DFT results

## lithium lead rhodium oxide LiPb2RhO6 (space group P21/c)
DFT (r2SCAN) results
distance between the nearest rhodium and oxygen atoms: 1.98 angstrom
distance between the nearest lithium and oxygen atoms: 2.02 angstrom
distance between the nearest lead and oxygen atoms: 2.21 angstrom